Relaxed structures from a DFT study of Ag at the Σ9 (114)[1-10] symmetric tilt grain boundary in fcc Rh

They can include metastable forms and reference structures, such as a clean host or a free molecule. Learned potentials proposed many of the starting structures, and made any amorphous part.

A periodic cell (AgRh215), relaxed in r2SCAN with the first 32 atoms held:
216
Lattice="10.7498 0 0 5.3749 11.4019 0 0 0 24.5042" pbc="T T T"
Rh 3.359 2.843 0.064
Rh 6.047 2.843 0.064
Rh 8.734 2.843 0.064
Rh 11.422 2.843 0.064
Rh 6.047 10.683 0.658
Rh 8.734 10.683 0.658
Rh 11.422 10.683 0.658
Rh 14.109 10.683 0.658
Rh 3.359 6.33 1.08
Rh 6.047 6.33 1.08
Rh 8.734 6.33 1.08
Rh 11.422 6.33 1.08
Rh 2.016 1.375 1.727
Rh 4.703 1.375 1.727
Rh 7.39 1.375 1.727
Rh 10.078 1.375 1.727
Rh 3.359 7.076 22.777
Rh 6.047 7.076 22.777
Rh 8.734 7.076 22.777
Rh 11.422 7.076 22.777
Rh 2.016 0.629 23.424
Rh 4.703 0.629 23.424
Rh 7.39 0.629 23.424
Rh 10.078 0.629 23.424
Rh 4.703 4.982 23.847
Rh 7.39 4.982 23.847
Rh 10.078 4.982 23.847
Rh 12.766 4.982 23.847
Rh 4.703 8.544 24.44
Rh 7.39 8.544 24.44
Rh 10.078 8.544 24.44
Rh 12.766 8.544 24.44
Rh 2.015 4.124 2.227
Rh 4.702 4.123 2.222
Rh 7.39 4.121 2.223
Rh 10.076 4.123 2.222
Rh 6.044 8.623 2.242
Rh 8.735 8.623 2.242
Rh 11.42 8.625 2.236
Rh 14.108 8.625 2.236
Rh 6.049 11.062 3.195
Rh 8.732 11.062 3.195
Rh 11.422 11.063 3.197
Rh 14.109 11.063 3.197
Rh 4.703 6.619 3.372
Rh 7.391 6.62 3.374
Rh 10.078 6.619 3.372
Rh 12.765 6.623 3.374
Rh 3.357 2.268 3.839
Rh 6.047 2.268 3.842
Rh 8.734 2.268 3.842
Rh 11.424 2.268 3.839
Rh 4.705 9.162 4.437
Rh 7.39 9.163 4.441
Rh 10.075 9.162 4.437
Rh 12.765 9.162 4.44
Rh 3.361 4.722 4.652
Rh 6.047 4.727 4.651
Rh 8.733 4.727 4.651
Rh 11.419 4.722 4.652
Rh 2.016 0.377 5.325
Rh 4.699 0.38 5.32
Rh 7.39 0.373 5.337
Rh 10.082 0.38 5.32
Rh 6.047 7.225 5.63
Rh 8.734 7.225 5.63
Rh 11.42 7.223 5.624
Rh 14.111 7.223 5.624
Rh 2.015 2.854 6.127
Rh 4.701 2.855 6.12
Rh 7.391 2.855 6.123
Rh 10.081 2.855 6.12
Rh 6.048 9.876 6.624
Rh 8.732 9.876 6.624
Rh 11.403 9.863 6.6
Rh 14.127 9.863 6.6
Rh 4.703 5.323 6.926
Rh 7.39 5.324 6.925
Rh 10.078 5.323 6.926
Rh 12.765 5.321 6.922
Rh 0.676 0.976 7.597
Rh 3.356 0.976 7.596
Rh 6.015 1.011 7.562
Rh 8.767 1.011 7.562
Rh 4.696 7.942 7.819
Rh 7.391 7.937 7.815
Rh 10.085 7.942 7.819
Rh 12.765 7.919 7.808
Rh 3.361 3.427 8.409
Rh 6.051 3.436 8.417
Rh 8.73 3.437 8.417
Rh 11.42 3.427 8.409
Rh 7.39 10.479 8.882
Rh 10.036 10.481 8.886
Ag 12.765 10.527 8.886
Rh 15.495 10.481 8.886
Rh 3.357 6.03 9.056
Rh 6.044 6.042 9.055
Rh 8.736 6.042 9.055
Rh 11.423 6.03 9.056
Rh 2.016 1.582 10.039
Rh 4.712 1.559 10.021
Rh 10.07 1.558 10.022
Rh 6.05 8.473 10.027
Rh 8.733 8.473 10.027
Rh 11.412 8.45 10.031
Rh 14.121 8.451 10.032
Rh 7.391 1.659 10.1
Rh 4.702 4.32 10.526
Rh 7.391 4.338 10.536
Rh 10.079 4.32 10.526
Rh 12.765 4.318 10.526
Rh 11.398 10.746 11.225
Rh 14.133 10.746 11.225
Rh 6.048 10.769 11.186
Rh 8.732 10.77 11.186
Rh 3.36 6.411 11.6
Rh 6.047 6.413 11.598
Rh 8.733 6.413 11.597
Rh 11.42 6.411 11.6
Rh 3.358 2.861 12.194
Rh 6.042 2.869 12.203
Rh 8.737 2.869 12.203
Rh 11.421 2.861 12.193
Rh 4.704 8.543 12.34
Rh 7.389 8.549 12.331
Rh 10.075 8.543 12.339
Rh 12.765 8.548 12.327
Rh 2.015 0.724 12.916
Rh 4.698 0.729 12.918
Rh 7.39 0.727 12.903
Rh 10.081 0.729 12.918
Rh 4.705 5.073 13.341
Rh 7.39 5.082 13.345
Rh 10.076 5.073 13.341
Rh 12.765 5.076 13.334
Rh 6.047 10.031 13.981
Rh 8.732 10.031 13.982
Rh 11.422 10.033 13.982
Rh 14.107 10.033 13.982
Rh 2.015 2.781 14.499
Rh 4.701 2.779 14.499
Rh 7.39 2.781 14.501
Rh 10.08 2.779 14.499
Rh 6.048 7.28 14.49
Rh 8.734 7.28 14.49
Rh 11.422 7.282 14.487
Rh 14.109 7.282 14.487
Rh 2.015 0.343 15.454
Rh 4.703 0.343 15.456
Rh 7.39 0.346 15.453
Rh 10.078 0.343 15.456
Rh 3.358 4.784 15.631
Rh 6.046 4.782 15.634
Rh 8.735 4.782 15.634
Rh 11.423 4.784 15.631
Rh 4.704 9.138 16.099
Rh 7.391 9.139 16.1
Rh 10.078 9.138 16.098
Rh 12.766 9.141 16.101
Rh 3.358 2.24 16.702
Rh 6.047 2.239 16.702
Rh 8.734 2.239 16.702
Rh 11.422 2.24 16.703
Rh 4.702 6.68 16.909
Rh 7.389 6.68 16.909
Rh 10.077 6.679 16.909
Rh 12.764 6.681 16.907
Rh 6.046 11.025 17.583
Rh 8.733 11.025 17.583
Rh 11.421 11.025 17.583
Rh 14.108 11.025 17.583
Rh 2.016 4.181 17.882
Rh 4.703 4.18 17.884
Rh 7.391 4.181 17.883
Rh 10.078 4.18 17.884
Rh 6.046 8.553 18.381
Rh 8.734 8.553 18.382
Rh 11.422 8.553 18.38
Rh 14.109 8.554 18.381
Rh 2.015 1.523 18.883
Rh 4.702 1.524 18.882
Rh 7.39 1.524 18.882
Rh 10.077 1.524 18.882
Rh 3.359 6.082 19.181
Rh 6.047 6.082 19.181
Rh 8.734 6.082 19.181
Rh 11.422 6.082 19.181
Rh 7.391 10.427 19.857
Rh 10.078 10.427 19.857
Rh 12.766 10.427 19.857
Rh 15.453 10.427 19.857
Rh 3.358 3.465 20.063
Rh 6.046 3.465 20.063
Rh 8.734 3.465 20.063
Rh 11.421 3.465 20.063
Rh 4.702 7.97 20.663
Rh 7.389 7.969 20.662
Rh 10.077 7.969 20.663
Rh 12.764 7.969 20.662
Rh 0.671 0.92 21.133
Rh 3.359 0.92 21.133
Rh 6.046 0.92 21.133
Rh 8.733 0.92 21.133
Rh 4.702 5.361 21.31
Rh 7.39 5.361 21.309
Rh 10.077 5.361 21.31
Rh 12.765 5.361 21.309
Rh 2.015 2.924 22.266
Rh 4.702 2.924 22.266
Rh 7.39 2.923 22.266
Rh 10.077 2.924 22.266
Rh 6.045 9.823 22.282
Rh 8.733 9.823 22.283
Rh 11.421 9.823 22.282
Rh 14.108 9.823 22.283

A periodic cell (AgRh215), relaxed in r2SCAN with the first 32 atoms held:
216
Lattice="10.7498 0 0 5.3749 11.4019 0 0 0 24.5042" pbc="T T T"
Rh 3.359 2.843 0.064
Rh 6.047 2.843 0.064
Rh 8.734 2.843 0.064
Rh 11.422 2.843 0.064
Rh 6.047 10.683 0.658
Rh 8.734 10.683 0.658
Rh 11.422 10.683 0.658
Rh 14.109 10.683 0.658
Rh 3.359 6.33 1.08
Rh 6.047 6.33 1.08
Rh 8.734 6.33 1.08
Rh 11.422 6.33 1.08
Rh 2.016 1.375 1.727
Rh 4.703 1.375 1.727
Rh 7.39 1.375 1.727
Rh 10.078 1.375 1.727
Rh 3.359 7.076 22.777
Rh 6.047 7.076 22.777
Rh 8.734 7.076 22.777
Rh 11.422 7.076 22.777
Rh 2.016 0.629 23.424
Rh 4.703 0.629 23.424
Rh 7.39 0.629 23.424
Rh 10.078 0.629 23.424
Rh 4.703 4.982 23.847
Rh 7.39 4.982 23.847
Rh 10.078 4.982 23.847
Rh 12.766 4.982 23.847
Rh 4.703 8.544 24.44
Rh 7.39 8.544 24.44
Rh 10.078 8.544 24.44
Rh 12.766 8.544 24.44
Rh 2.015 4.123 2.223
Rh 4.703 4.123 2.221
Rh 7.389 4.123 2.221
Rh 10.076 4.123 2.223
Rh 6.046 8.624 2.238
Rh 8.733 8.625 2.238
Rh 11.421 8.626 2.238
Rh 14.108 8.625 2.238
Rh 6.047 11.062 3.196
Rh 8.735 11.064 3.197
Rh 11.422 11.063 3.197
Rh 14.109 11.064 3.196
Rh 4.703 6.622 3.371
Rh 7.39 6.622 3.371
Rh 10.078 6.624 3.371
Rh 12.766 6.624 3.371
Rh 3.361 2.27 3.841
Rh 6.047 2.27 3.84
Rh 8.732 2.27 3.841
Rh 11.422 2.267 3.841
Rh 4.703 9.166 4.44
Rh 7.39 9.166 4.44
Rh 10.076 9.168 4.441
Rh 12.766 9.168 4.441
Rh 11.421 4.726 4.641
Rh 3.359 4.728 4.652
Rh 6.046 4.726 4.652
Rh 8.733 4.728 4.652
Rh 2.016 0.382 5.324
Rh 4.704 0.382 5.325
Rh 7.391 0.382 5.324
Rh 10.078 0.382 5.324
Rh 6.047 7.227 5.623
Rh 8.732 7.229 5.623
Rh 11.422 7.227 5.62
Rh 14.111 7.229 5.623
Rh 2.015 2.853 6.119
Rh 4.702 2.854 6.125
Rh 7.391 2.854 6.125
Rh 10.079 2.852 6.12
Rh 6.047 9.881 6.621
Rh 8.732 9.881 6.621
Rh 11.422 9.883 6.62
Rh 14.111 9.881 6.621
Rh 4.705 5.328 6.925
Rh 7.388 5.328 6.924
Rh 10.068 5.323 6.906
Rh 12.774 5.323 6.907
Rh 0.673 0.979 7.594
Rh 3.36 0.978 7.598
Rh 6.047 0.984 7.595
Rh 8.735 0.978 7.597
Rh 4.704 7.939 7.808
Rh 7.39 7.939 7.808
Rh 10.078 7.939 7.804
Rh 12.766 7.939 7.804
Rh 3.363 3.438 8.399
Rh 6.047 3.44 8.408
Rh 8.731 3.438 8.398
Rh 11.422 3.438 8.408
Rh 7.389 10.485 8.873
Rh 10.075 10.497 8.869
Rh 12.768 10.497 8.868
Rh 15.454 10.485 8.873
Rh 11.422 6.032 8.999
Rh 3.357 6.046 9.063
Rh 6.047 6.045 9.057
Rh 8.736 6.046 9.063
Rh 2.017 1.58 10.025
Rh 4.705 1.591 10.026
Rh 7.392 1.591 10.026
Rh 10.079 1.58 10.025
Rh 6.048 8.486 10.008
Rh 8.738 8.483 10.011
Rh 11.423 8.524 9.965
Rh 14.107 8.483 10.012
Rh 2.032 4.305 10.5
Rh 4.702 4.327 10.529
Rh 7.392 4.327 10.529
Rh 10.062 4.304 10.5
Rh 6.047 10.782 11.168
Rh 8.731 10.798 11.159
Rh 11.422 10.788 11.167
Rh 14.112 10.798 11.159
Rh 3.407 6.426 11.607
Rh 6.046 6.429 11.605
Rh 8.685 6.426 11.607
Ag 11.421 6.429 11.607
Rh 3.354 2.865 12.199
Rh 6.046 2.858 12.191
Rh 8.738 2.865 12.199
Rh 11.421 2.881 12.197
Rh 4.702 8.581 12.313
Rh 7.39 8.581 12.313
Rh 10.052 8.608 12.309
Rh 12.79 8.608 12.309
Rh 2.012 0.722 12.912
Rh 4.702 0.721 12.915
Rh 7.391 0.721 12.915
Rh 10.08 0.722 12.912
Rh 4.713 5.069 13.349
Rh 7.381 5.069 13.35
Rh 10.043 5.059 13.378
Rh 12.8 5.059 13.378
Rh 6.046 10.03 13.988
Rh 8.729 10.033 13.987
Rh 11.421 10.019 13.983
Rh 14.113 10.033 13.987
Rh 2.016 2.764 14.504
Rh 4.706 2.773 14.499
Rh 7.388 2.773 14.499
Rh 10.077 2.764 14.504
Rh 6.048 7.285 14.482
Rh 8.733 7.28 14.466
Rh 11.423 7.287 14.5
Rh 14.112 7.28 14.466
Rh 2.015 0.337 15.457
Rh 4.704 0.34 15.455
Rh 7.39 0.339 15.455
Rh 10.078 0.337 15.457
Rh 3.365 4.774 15.641
Rh 6.047 4.778 15.641
Rh 8.729 4.774 15.641
Rh 11.422 4.781 15.622
Rh 4.704 9.134 16.101
Rh 7.392 9.134 16.101
Rh 10.078 9.134 16.1
Rh 12.767 9.134 16.1
Rh 3.36 2.232 16.706
Rh 6.047 2.235 16.703
Rh 8.733 2.232 16.706
Rh 11.422 2.237 16.706
Rh 4.701 6.677 16.908
Rh 7.39 6.677 16.908
Rh 10.077 6.675 16.906
Rh 12.764 6.675 16.906
Rh 6.046 11.023 17.586
Rh 8.734 11.022 17.585
Rh 11.421 11.022 17.584
Rh 14.108 11.022 17.585
Rh 2.015 4.177 17.884
Rh 4.702 4.177 17.886
Rh 7.392 4.177 17.885
Rh 10.079 4.177 17.884
Rh 6.047 8.55 18.38
Rh 8.735 8.55 18.38
Rh 14.108 8.55 18.38
Rh 11.421 8.551 18.383
Rh 2.015 1.521 18.885
Rh 4.703 1.522 18.884
Rh 7.389 1.522 18.884
Rh 10.077 1.521 18.885
Rh 3.359 6.079 19.18
Rh 6.047 6.078 19.181
Rh 8.735 6.079 19.18
Rh 11.422 6.079 19.18
Rh 7.391 10.424 19.857
Rh 10.079 10.425 19.857
Rh 12.766 10.425 19.857
Rh 15.453 10.424 19.857
Rh 3.359 3.463 20.065
Rh 6.046 3.462 20.068
Rh 8.733 3.463 20.066
Rh 11.421 3.463 20.064
Rh 4.702 7.967 20.662
Rh 7.389 7.967 20.662
Rh 10.077 7.967 20.662
Rh 12.764 7.967 20.662
Rh 0.671 0.918 21.133
Rh 3.359 0.918 21.134
Rh 6.046 0.918 21.134
Rh 8.733 0.918 21.134
Rh 4.702 5.36 21.309
Rh 7.39 5.36 21.309
Rh 10.078 5.36 21.309
Rh 12.764 5.36 21.309
Rh 2.014 2.923 22.267
Rh 4.702 2.922 22.268
Rh 7.391 2.922 22.267
Rh 10.078 2.922 22.267
Rh 6.046 9.822 22.283
Rh 8.733 9.821 22.284
Rh 11.42 9.822 22.283
Rh 14.108 9.822 22.284

A periodic cell (AgRh215), relaxed in r2SCAN with the first 32 atoms held:
216
Lattice="10.7498 0 0 5.3749 11.4019 0 0 0 24.5042" pbc="T T T"
Rh 3.359 2.843 0.064
Rh 6.047 2.843 0.064
Rh 8.734 2.843 0.064
Rh 11.422 2.843 0.064
Rh 6.047 10.683 0.658
Rh 8.734 10.683 0.658
Rh 11.422 10.683 0.658
Rh 14.109 10.683 0.658
Rh 3.359 6.33 1.08
Rh 6.047 6.33 1.08
Rh 8.734 6.33 1.08
Rh 11.422 6.33 1.08
Rh 2.016 1.375 1.727
Rh 4.703 1.375 1.727
Rh 7.39 1.375 1.727
Rh 10.078 1.375 1.727
Rh 3.359 7.076 22.777
Rh 6.047 7.076 22.777
Rh 8.734 7.076 22.777
Rh 11.422 7.076 22.777
Rh 2.016 0.629 23.424
Rh 4.703 0.629 23.424
Rh 7.39 0.629 23.424
Rh 10.078 0.629 23.424
Rh 4.703 4.982 23.847
Rh 7.39 4.982 23.847
Rh 10.078 4.982 23.847
Rh 12.766 4.982 23.847
Rh 4.703 8.544 24.44
Rh 7.39 8.544 24.44
Rh 10.078 8.544 24.44
Rh 12.766 8.544 24.44
Rh 2.014 4.124 2.217
Rh 4.7 4.126 2.237
Rh 7.392 4.126 2.235
Rh 10.078 4.124 2.217
Rh 6.046 8.626 2.239
Rh 8.734 8.626 2.239
Rh 11.421 8.626 2.238
Rh 14.107 8.626 2.239
Rh 6.047 11.066 3.198
Rh 8.735 11.063 3.197
Rh 11.422 11.064 3.198
Rh 14.109 11.063 3.197
Rh 4.703 6.628 3.371
Rh 7.39 6.628 3.371
Rh 10.08 6.625 3.374
Rh 12.763 6.625 3.374
Rh 3.357 2.264 3.844
Rh 6.047 2.267 3.843
Rh 8.736 2.264 3.843
Rh 11.421 2.273 3.839
Rh 4.704 9.167 4.442
Rh 7.389 9.167 4.442
Rh 10.079 9.166 4.442
Rh 12.764 9.166 4.442
Rh 3.365 4.724 4.636
Rh 6.046 4.726 4.639
Rh 8.728 4.724 4.636
Rh 11.421 4.726 4.652
Rh 2.019 0.378 5.326
Rh 4.704 0.385 5.325
Rh 7.39 0.385 5.325
Rh 10.076 0.379 5.326
Rh 6.047 7.227 5.622
Rh 8.733 7.228 5.625
Rh 11.421 7.227 5.643
Rh 14.11 7.228 5.625
Rh 2.012 2.847 6.13
Rh 10.082 2.848 6.129
Rh 4.703 2.854 6.127
Rh 7.39 2.854 6.127
Rh 6.047 9.891 6.624
Rh 8.732 9.89 6.622
Rh 11.422 9.886 6.625
Rh 14.111 9.89 6.621
Rh 4.709 5.325 6.913
Rh 7.384 5.325 6.913
Rh 10.053 5.313 6.881
Rh 12.79 5.313 6.881
Rh 0.672 0.976 7.6
Rh 3.36 0.987 7.6
Rh 6.047 0.983 7.598
Rh 8.735 0.987 7.6
Rh 4.705 7.947 7.804
Rh 7.389 7.948 7.804
Rh 10.057 7.971 7.8
Rh 12.787 7.971 7.8
Rh 3.348 3.45 8.412
Rh 6.047 3.438 8.411
Rh 8.745 3.449 8.412
Rh 11.422 3.412 8.42
Rh 7.391 10.486 8.878
Rh 10.076 10.493 8.877
Rh 12.766 10.493 8.877
Rh 15.452 10.486 8.878
Rh 3.409 6.043 9.051
Rh 6.047 6.046 9.053
Rh 8.684 6.043 9.051
Ag 11.421 6.056 9.074
Rh 2.019 1.579 10.031
Rh 4.705 1.594 10.018
Rh 7.391 1.594 10.018
Rh 10.077 1.58 10.03
Rh 6.048 8.487 10.013
Rh 8.74 8.479 10.011
Rh 11.422 8.531 10.04
Rh 14.105 8.479 10.01
Rh 4.705 4.329 10.539
Rh 7.389 4.329 10.54
Rh 2.041 4.321 10.564
Rh 10.053 4.321 10.564
Rh 6.047 10.783 11.169
Rh 8.734 10.784 11.168
Rh 11.421 10.801 11.176
Rh 14.109 10.784 11.168
Rh 3.353 6.424 11.599
Rh 6.047 6.427 11.6
Rh 8.74 6.424 11.599
Rh 11.421 6.448 11.686
Rh 3.363 2.841 12.192
Rh 6.046 2.845 12.191
Rh 8.729 2.842 12.192
Rh 11.421 2.846 12.19
Rh 4.705 8.565 12.314
Rh 7.387 8.565 12.314
Rh 10.069 8.576 12.319
Rh 12.773 8.576 12.319
Rh 2.014 0.708 12.92
Rh 4.698 0.712 12.921
Rh 7.394 0.712 12.921
Rh 10.077 0.708 12.92
Rh 4.705 5.071 13.333
Rh 7.388 5.071 13.333
Rh 10.069 5.053 13.336
Rh 12.774 5.053 13.336
Rh 6.046 10.021 13.988
Rh 8.732 10.019 13.989
Rh 11.421 10.019 13.992
Rh 14.11 10.02 13.99
Rh 2.014 2.769 14.498
Rh 4.702 2.775 14.494
Rh 7.391 2.775 14.494
Rh 10.079 2.769 14.498
Rh 6.047 7.275 14.476
Rh 8.736 7.276 14.474
Rh 11.422 7.274 14.485
Rh 14.109 7.276 14.474
Rh 2.015 0.333 15.458
Rh 4.703 0.337 15.456
Rh 7.391 0.337 15.456
Rh 10.078 0.333 15.458
Rh 3.361 4.777 15.629
Rh 6.047 4.777 15.627
Rh 8.733 4.777 15.629
Rh 11.422 4.775 15.629
Rh 4.704 9.129 16.103
Rh 7.391 9.129 16.103
Rh 10.078 9.132 16.104
Rh 12.766 9.132 16.104
Rh 3.36 2.233 16.701
Rh 6.047 2.234 16.699
Rh 8.734 2.233 16.701
Rh 11.422 2.233 16.701
Rh 4.702 6.673 16.906
Rh 7.39 6.673 16.906
Rh 10.077 6.673 16.904
Rh 12.765 6.673 16.904
Rh 6.046 11.019 17.586
Rh 8.734 11.019 17.585
Rh 11.421 11.02 17.585
Rh 14.108 11.019 17.585
Rh 2.016 4.175 17.88
Rh 4.704 4.175 17.88
Rh 7.39 4.175 17.88
Rh 10.078 4.175 17.88
Rh 6.046 8.547 18.382
Rh 8.734 8.548 18.382
Rh 11.421 8.549 18.383
Rh 14.109 8.548 18.382
Rh 2.015 1.52 18.882
Rh 4.702 1.52 18.882
Rh 7.39 1.52 18.882
Rh 10.078 1.52 18.882
Rh 3.359 6.077 19.179
Rh 6.047 6.076 19.179
Rh 8.735 6.077 19.179
Rh 11.422 6.077 19.178
Rh 7.391 10.423 19.858
Rh 10.079 10.423 19.858
Rh 12.766 10.423 19.858
Rh 15.453 10.423 19.858
Rh 3.359 3.462 20.062
Rh 6.046 3.462 20.062
Rh 8.733 3.462 20.062
Rh 11.421 3.463 20.062
Rh 4.702 7.966 20.662
Rh 7.389 7.966 20.662
Rh 10.077 7.966 20.662
Rh 12.764 7.966 20.662
Rh 0.671 0.918 21.133
Rh 3.359 0.918 21.133
Rh 6.046 0.918 21.133
Rh 8.733 0.918 21.133
Rh 4.702 5.359 21.309
Rh 7.39 5.359 21.309
Rh 10.078 5.359 21.308
Rh 12.765 5.359 21.308
Rh 2.015 2.923 22.265
Rh 4.702 2.922 22.266
Rh 7.39 2.922 22.266
Rh 10.077 2.922 22.265
Rh 6.046 9.822 22.283
Rh 8.733 9.822 22.283
Rh 11.421 9.821 22.283
Rh 14.108 9.822 22.283

A slab (AgRh215, net moment 3.6 μB), relaxed in r2SCAN with the first 32 atoms held:
216
Lattice="10.7498 0 0 5.3749 11.4019 0 0 0 37.09" pbc="T T F"
Rh 3.36 7.096 17.914
Rh 6.048 7.096 17.914
Rh 8.735 7.096 17.914
Rh 11.423 7.096 17.914
Rh 2.017 0.627 18.522
Rh 4.704 0.627 18.522
Rh 7.391 0.627 18.522
Rh 10.079 0.627 18.522
Rh 4.704 5.004 19.015
Rh 7.391 5.004 19.015
Rh 10.079 5.004 19.015
Rh 12.767 5.004 19.015
Rh 4.704 8.548 19.587
Rh 7.391 8.548 19.587
Rh 10.079 8.548 19.587
Rh 12.767 8.548 19.587
Rh 3.36 2.859 19.709
Rh 6.048 2.859 19.709
Rh 8.735 2.859 19.709
Rh 11.423 2.859 19.709
Rh 6.048 10.693 20.263
Rh 8.735 10.693 20.263
Rh 11.423 10.693 20.263
Rh 14.11 10.693 20.263
Rh 3.36 6.315 20.772
Rh 6.048 6.315 20.772
Rh 8.735 6.315 20.772
Rh 11.423 6.315 20.772
Rh 2.017 1.376 21.355
Rh 4.704 1.376 21.355
Rh 7.391 1.376 21.355
Rh 10.079 1.376 21.355
Ag 11.423 5.86 6.205
Rh 3.45 5.963 6.491
Rh 6.048 5.967 6.519
Rh 8.647 5.963 6.491
Rh 6.048 3.241 7.388
Rh 11.423 3.16 7.391
Rh 3.359 3.256 7.389
Rh 8.737 3.255 7.389
Rh 4.703 7.91 7.712
Rh 7.393 7.91 7.711
Rh 10.063 7.907 7.705
Rh 12.783 7.908 7.705
Rh 2.028 0.867 7.959
Rh 4.707 0.883 7.961
Rh 7.39 0.882 7.962
Rh 10.068 0.867 7.96
Rh 4.699 5.33 8.596
Rh 7.398 5.329 8.596
Rh 10.083 5.328 8.56
Rh 12.763 5.328 8.56
Rh 6.048 9.933 8.887
Rh 8.738 9.928 8.895
Rh 11.423 9.919 8.877
Rh 14.109 9.928 8.895
Rh 2.018 2.854 9.568
Rh 4.707 2.853 9.577
Rh 7.39 2.853 9.577
Rh 10.078 2.854 9.568
Rh 6.049 7.319 9.905
Rh 8.742 7.314 9.897
Rh 11.424 7.308 9.87
Rh 14.105 7.314 9.897
Rh 2.02 0.304 10.419
Rh 4.706 0.312 10.423
Rh 7.39 0.311 10.423
Rh 10.076 0.304 10.419
Rh 3.359 4.774 10.812
Rh 6.048 4.778 10.811
Rh 8.737 4.774 10.811
Rh 11.423 4.776 10.794
Rh 4.704 9.209 11.221
Rh 7.394 9.209 11.221
Rh 10.082 9.21 11.217
Rh 12.766 9.21 11.218
Rh 11.423 2.225 11.748
Rh 3.359 2.221 11.753
Rh 6.048 2.224 11.756
Rh 8.738 2.221 11.754
Rh 4.702 6.693 12.119
Rh 7.395 6.694 12.119
Rh 10.084 6.69 12.117
Rh 12.762 6.69 12.117
Rh 6.048 11.081 12.633
Rh 8.736 11.08 12.637
Rh 11.423 11.08 12.636
Rh 14.11 11.08 12.637
Rh 2.014 4.15 13.038
Rh 10.083 4.149 13.038
Rh 4.698 4.153 13.033
Rh 7.399 4.153 13.033
Rh 6.048 8.591 13.506
Rh 8.738 8.591 13.504
Rh 11.423 8.592 13.504
Rh 14.109 8.591 13.504
Rh 2.017 1.557 13.975
Rh 4.704 1.559 13.976
Rh 7.392 1.559 13.976
Rh 10.079 1.557 13.975
Rh 6.048 6.078 14.35
Rh 3.359 6.08 14.35
Rh 8.736 6.08 14.35
Rh 11.422 6.081 14.351
Rh 7.392 10.46 14.946
Rh 10.08 10.46 14.946
Rh 12.767 10.46 14.946
Rh 15.455 10.459 14.946
Rh 3.361 3.477 15.216
Rh 6.048 3.479 15.212
Rh 8.736 3.477 15.216
Rh 11.423 3.475 15.216
Rh 4.704 7.988 15.783
Rh 7.392 7.988 15.783
Rh 10.079 7.989 15.783
Rh 12.766 7.989 15.783
Rh 0.673 0.943 16.233
Rh 3.361 0.944 16.234
Rh 6.048 0.945 16.234
Rh 8.735 0.944 16.234
Rh 4.704 5.369 16.477
Rh 7.391 5.369 16.477
Rh 10.079 5.369 16.478
Rh 12.766 5.369 16.479
Rh 2.017 2.935 17.414
Rh 4.704 2.935 17.415
Rh 7.393 2.935 17.415
Rh 10.079 2.935 17.415
Rh 6.047 9.838 17.383
Rh 8.735 9.837 17.384
Rh 11.422 9.838 17.382
Rh 14.11 9.837 17.384
Rh 2.016 4.139 21.917
Rh 4.703 4.139 21.918
Rh 7.391 4.139 21.918
Rh 10.078 4.139 21.916
Rh 6.048 8.629 21.876
Rh 8.735 8.629 21.876
Rh 11.423 8.628 21.876
Rh 14.11 8.629 21.876
Rh 6.047 11.061 22.809
Rh 8.735 11.062 22.809
Rh 11.422 11.061 22.809
Rh 14.109 11.062 22.809
Rh 4.704 6.648 23.067
Rh 7.391 6.648 23.068
Rh 10.079 6.648 23.067
Rh 12.766 6.648 23.067
Rh 3.36 2.279 23.474
Rh 6.047 2.279 23.474
Rh 8.735 2.279 23.474
Rh 11.422 2.279 23.474
Rh 4.704 9.17 24.077
Rh 7.391 9.17 24.077
Rh 10.079 9.17 24.077
Rh 12.766 9.17 24.077
Rh 3.361 4.753 24.351
Rh 6.048 4.753 24.351
Rh 8.736 4.753 24.351
Rh 11.423 4.753 24.351
Rh 2.016 0.363 24.935
Rh 4.704 0.363 24.935
Rh 7.391 0.363 24.935
Rh 10.079 0.363 24.935
Rh 6.048 7.27 25.341
Rh 8.735 7.27 25.341
Rh 11.422 7.27 25.341
Rh 14.11 7.27 25.341
Rh 2.016 2.875 25.753
Rh 4.704 2.875 25.753
Rh 7.391 2.875 25.753
Rh 10.079 2.875 25.753
Rh 6.047 9.843 26.273
Rh 8.735 9.843 26.273
Rh 11.422 9.843 26.273
Rh 14.11 9.843 26.273
Rh 4.704 5.375 26.63
Rh 7.391 5.375 26.63
Rh 10.079 5.375 26.63
Rh 12.766 5.375 26.63
Rh 0.673 0.959 27.149
Rh 3.36 0.959 27.149
Rh 6.048 0.959 27.148
Rh 8.735 0.959 27.148
Rh 4.703 7.888 27.569
Rh 7.39 7.888 27.569
Rh 10.078 7.888 27.569
Rh 12.765 7.888 27.569
Rh 3.36 3.464 27.985
Rh 6.047 3.464 27.985
Rh 8.735 3.464 27.985
Rh 11.422 3.464 27.985
Rh 7.392 10.46 28.475
Rh 10.079 10.46 28.475
Rh 12.767 10.46 28.475
Rh 15.454 10.46 28.475
Rh 3.36 6.038 28.926
Rh 6.048 6.038 28.926
Rh 8.735 6.038 28.926
Rh 11.423 6.038 28.926
Rh 2.017 1.624 29.428
Rh 4.705 1.624 29.428
Rh 7.392 1.624 29.428
Rh 10.079 1.624 29.428
Rh 6.048 8.569 29.726
Rh 8.736 8.569 29.726
Rh 11.423 8.569 29.726
Rh 14.11 8.569 29.726
Rh 2.017 4.143 30.103
Rh 4.704 4.143 30.103
Rh 7.392 4.143 30.103
Rh 10.079 4.143 30.103
Rh 6.048 11.108 30.59
Rh 8.735 11.108 30.59
Rh 11.423 11.108 30.59
Rh 14.11 11.108 30.59
